We ran LDA on rutile TiO2 ((110) film strained 50% of the way to the lattice of RuO2, space group Cmm2, the ideal rutile cell's axes a ≤ b) (remark: not checked against measurements; functionals disagree on how polar it is; the cell is polar, so this may be a frozen ferroelectric's response; undoped rutile TiO2 comes out much too soft) and found that its ionic polarization from formal charges is 7.0 μC/cm².